First-principles data

According to the study of adsorption in HSE06 (starting from r2SCAN's structures), Hf<sub>2</sub>CN (01-18) (R-3m) has a DFT-HSE06 adsorption energy of atomic hydrogen of -0.32 eV.